SrMg$_{5}$ (P6/mmm, hexagonal), Pb incorporated on the Mg sublattice (Pb$_\text{Mg}$) (6-fold site), 1.67% Pb / r2SCAN meta-GGA / volumetric strain based on volume per atom 0.135 %
Hf$_{5}$ZrVN$_{7}$ (R3m, rhombohedral), O incorporated on the N sublattice (O$_\text{N}$) (site 6 of 7), 4.76% O / r2SCAN meta-GGA (remark: doubtful) / volumetric strain based on volume per atom 1.225 %
Al (Fm-3m), Ta substituting for Al, 1.85% Ta / r2SCAN meta-GGA / volumetric strain based on volume per atom 0.188 %
Pt$_{5}$NiP (P4/mmm, tetragonal), Cu incorporated on the Ni sublattice (Cu$_\text{Ni}$), 1 in 4 / DFT (PBEsol) (remark: doubtful) / volumetric strain based on volume per atom 0.324 %
MnPd$_{6}$Ni (P4/mmm, tetragonal), Au incorporated on the Pd sublattice (Au$_\text{Pd}$) (next to 2 Mn, 2 Ni and 8 Pd), 1 in 24 / r2SCAN meta-GGA (remark: doubtful: the cells may be in different spin or electronic states, so their differences needn't come from the stated change) / volumetric strain based on volume per atom 0.853 %
Cs$_{5}$CuAs$_{2}$ (R$\bar{3}$m, rhombohedral), Ba incorporated on the Cs sublattice (Ba$_\text{Cs}$) (14-fold site), 1 in 20 / HSE06 hybrid DFT / volumetric strain based on volume per atom 4.155 %
H2MnOCl2 (Pnma), P substituting for O, 25% P / r2SCAN meta-GGA (remark: doubtful: the cell's symmetry or starting geometry may have kept it from a lower structure) / volumetric strain based on volume per atom 8.701 %
Ag$_{3}$ZnIn$_{3}$ (P6$_{3}$/mmc, hexagonal), Li incorporated on the Zn sublattice (Li$_\text{Zn}$), 1 in 4 / r2SCAN meta-GGA / volumetric strain based on volume per atom -0.326 %
Fe$_{2}$SSe (P4mm, tetragonal), Br incorporated on the S sublattice (Br$_\text{S}$), 1 in 8 / r²SCAN+rVV10 (remark: doubtful) / volumetric strain based on volume per atom 19.80 %
Mg2Mo3O8 (P63mc), Sr substituting for Mo, 1 in 6 / r2SCAN meta-GGA (remark: doubtful: the reference from which the result counts may be unsound) / volumetric strain based on volume per atom 4.073 %
TiNb$_{3}$S$_{6}$ (P6$_{3}$22, hexagonal), P incorporated on the S sublattice (P$_\text{S}$), 1 in 24 / r2SCAN meta-GGA (remark: doubtful: the cells may be in different spin or electronic states, so their differences needn't come from the stated change) / volumetric strain based on volume per atom 0.173 %
Ba$_{2}$LaFeO$_{6}$ (Fm$\bar{3}$m, cubic), Zr incorporated on the La sublattice (Zr$_\text{La}$), 1 in 4 / r2SCAN meta-GGA (remark: doubtful: two programs disagree under PBEsol) / volumetric strain based on volume per atom -1.971 %